DFT results

* Hf3Si2 (space group P4/mbm): r2SCAN, harmonic max. phonon freq. (r2SCAN) 418 1/cm, ω_min at cell-doubling q-points (r2SCAN, negative if imaginary) 68 1/cm, ratio of the upper to the lower edge of the first phononic band gap (r2SCAN, 1 if gapless) 1.905